Computed values

Formula	Symmetry	Method	Computed band gap [eV]
Na2CuSbS4	I-42m	HSE06	1.79